Simulation summary

* orthorhombic InAl2P3 [Imm2, No. 44]: HSE06 with spin-orbit coupling where it matters, at 300 K n-type DOS effective mass md* at the HSE06 level 0.51 m_e
* Mg2ZnSe2S [Cmc21]: HSE06 with spin-orbit coupling where it matters, at 300 K n-type DOS effective mass md* at the HSE06 level 0.21 m_e
* GaGeSe [R-3m]: HSE06 with spin-orbit coupling where it matters, at 300 K n-type DOS effective mass md* at the HSE06 level 0.12 m_e
* monoclinic Ga3AlN4 [Pm, No. 6]: HSE06 with spin-orbit coupling where it matters, at 300 K n-type DOS effective mass md* at the HSE06 level 0.24 m_e
* In2AlP3 [Imm2]: HSE06 with spin-orbit coupling where it matters, at 300 K n-type DOS effective mass md* at the HSE06 level 0.23 m_e
* monoclinic Ba3Sn2S7 [P2_1/c, No. 14]: HSE06 with spin-orbit coupling where it matters, at 300 K n-type DOS effective mass md* at the HSE06 level 1.78 m_e